DFT results

crystal	space group	case	method	mean nearest-neighbour (NN) spacing [Å]	separation of the film's two opposite outermost atomic planes [Å]	minimum distance between any two atoms [Å]
PtPd3	P-6m2	(11-20) face, 8.2 Å thick layer	r²SCAN	2.662	6.798	2.593
Fe3PtPd2	Pmmm	(110) face, 8.7 Å thick layer	PBEsol	2.582	6.492	2.558